transition-state theory on r2SCAN+rVV10 predicts that (cyclopentadienyl)trimethoxohafnium adsorbed on a full inhibitor layer of aniline (bound by aniline → C6H6N* + ½ H2; 5.4 per nm²), less one molecule per cell, on bare Cu(111) surface (1.48 nm² cell, gas at 10 Pa) (remark: not checked against measurements; with estimated vibrations) has a common logarithm of the fraction of sites occupied by the intact molecule at equilibrium at 250 °C, disregarding reactions of -9.3.
transition-state theory on optB88-vdW//r2SCAN+rVV10 gives MoCl5 adsorbed on a full inhibitor layer of imidazole (bound by imidazole → C3H3N2* + ½ H2; 6.1 per nm²) on bare W(110) surface (1.48 nm² cell, gas at 10 Pa) (remark: not checked against measurements; each molecule is taken to wait as the bound ion; the adsorbed precursor is ionized, so this holds only at about one per cell; with estimated vibrations) a common logarithm of the fraction of sites occupied by the intact molecule at equilibrium at 400 °C, disregarding reactions of 0.0.